DFT results

Calculations on MgCd₃Te₄ (space group P3m1) (ε_[1-100] = +2%, uniaxial) with MACE-MPA-0 (machine-learned potential) yield an energy relative to the unstrained cell of 1.511 meV/atom and a uniaxial stress, positive in tension of 0.689 GPa.
With MS1, we obtain for FrAlS₂ (space group C2/c) a hole mass (harmonic mean over directions) of 2.220 m_e.
Calculations on Sc2InAlN4 (space group Cmmm) (-1% biaxial strain in the (100) plane) with HSE06 hybrid DFT yield a theoretical band gap of 2.00 eV.
With r2SCAN meta-GGA, we obtain for tantalum pentoxide (Ta₂O₅) (space group Pmmn) (-1% biaxial strain parallel to (001)) a longest distance from O to its first shell of neighbours of 2.181 Å and a strain normal to the (001) plane of 0.652 %.
With GGA-PBEsol, we obtain for Li₂BeSnTe₄ (space group I-4) a volume of 28.9 Å³ per atom.
Calculations on Ti₆Cd₂Cu (space group Fmmm) (ε_[010] = +1.5%, uniaxial) with HISS yield a density of states within about 0.2 eV of the Fermi level of 0.314 states/eV per atom.
Calculations on Lu4Te5S (space group Pm) with HSE06 hybrid DFT yield a mean distance from Te to its 3 nearest neighbours of 3.008 Å and a mean distance from S to its 3 nearest neighbours of 2.690 Å.
Calculations on CdPbS₂ (space group P4/mmm) with r2SCAN meta-GGA yield a density of states within about 0.4 eV of the Fermi level of 0.111 states/eV per atom, a highest zone-centre vibration of the computed cell of 178.8 cm⁻¹ and an energy of mixing from PbS and CdS in the Fm-3m structure of 83.31 meV/atom.
Calculations on CaScAs (space group P4/nmm) with MACE-MPA-0 (machine-learned potential) yield a shear modulus (Hill average) of 37.22 GPa, a Young's modulus (Hill average) of 91.14 GPa, an elastic constant C11 of 107.7 GPa, an elastic constant C12 of 42.47 GPa, an elastic constant C13 of 30.28 GPa and an elastic constant C33 of 82.19 GPa.
With GGA-PBEsol, we obtain for A15 V₃Ge (ε_[110] = -2.4%, uniaxial) a lowest optical phonon at the zone centre (negative if imaginary) of 121.9 cm⁻¹.
With PET-MAD-S 1.6 (machine-learned potential), we obtain for CdPb₃S₃Se (space group R3m) (keeping the MgPb₃S₃Se lattice) (remark: without LO-TO splitting) a highest zone-center phonon of 255 cm⁻¹.
With r2SCAN meta-GGA, we obtain for Sr₂LaFe₂RuO₉ (space group P-3m1) a formation energy of -2.37 eV per atom.
With PBEsol+SOC, we obtain for Fe3Ni3Sb2As (space group P-6) (remark: not the ground state) a magnetic moment of 0.81 μB per atom.
Calculations on MgGdCu₂ (space group Fm-3m) with SevenNet-l3i5 (machine-learned potential) yield a volume of 18.6 Å³ per atom.
With DFT-LDA, we obtain for MgRhCu₂ (space group P4/mmm) a lowest optical phonon at the zone centre (negative if imaginary) of 172.5 cm⁻¹.
Calculations on Cu2ZrTe3 (space group C2/m) (at 8 GPa) with HSEsol yield a density of states within about 0.4 eV of the Fermi level of 0.070 states/eV per atom.
Calculations on MgY₂GeO₆ (space group R-3) with r2SCAN+rVV10 (remark: doubtful) yield a hole mass (harmonic mean over directions) of 1.149 m_e.
With r2SCAN+SOC, we obtain for GaAl₃P₃Sb (space group Amm2) an electron effective mass of 0.31 electron masses.
Calculations on MnCo₂Al (space group Fm-3m) (+2.4% biaxial strain parallel to (111)) with HSE06 hybrid DFT (remark: doubtful) yield a volume of 14.0 Å³ per atom.
Calculations on Li₂TaBiO₆ (space group R3) (+1.5% biaxial strain parallel to (0001)) with MACE-MPA-0 (machine-learned potential) yield a volume of 11.8 Å³ per atom.
Calculations on Al₂S₂Se (space group Imm2) with GGA-PBEsol yield a lowest optical phonon at the zone centre (negative if imaginary) of 51.12 cm⁻¹.
Calculations on YScAlN3 (space group P3m1) (-0.8% uniaxial strain along [1-100]) with r2SCAN meta-GGA yield a mean transverse strain of 0.217 %.
Calculations on LaScRhSi₂ (space group I-4m2) with GGA-PBEsol (remark: without LO-TO splitting) yield a highest zone-center phonon of 386 cm⁻¹.
Calculations on Ag₃SnF₇ (space group Cm) (at p = 8 GPa) with DFT-LDA yield a theoretical band gap of 0.33 eV.